CoOsZrHf (space group #216); PBEsol; elastic modulus C12 139.5 GPa; elastic modulus C44 78.02 GPa; largest local magnetic moment (spin contribution) 1.032 Bohr magnetons; Voigt-Reuss-Hill Poisson ratio ν_VRH 0.320; polycrystalline longitudinal sound velocity 4.756 km s⁻¹; v_t (polycrystal) 2.446 km s⁻¹
MgB4 (space group Pnma), +2.4% biaxial strain in the (100) plane; GLLB-SC; computed E_g 0.56 eV
WCdSe4 (space group #13), in the unit cell of MgWSe4; PBEsol; nearest-neighbor distance averaged over all atoms 2.446 Å; average Cd-site bond length (6 nearest neighbors) 2.734 Å
VTlCsF2Br4 (space group #119); MS2; net magnetization 0.11 μ_B/atom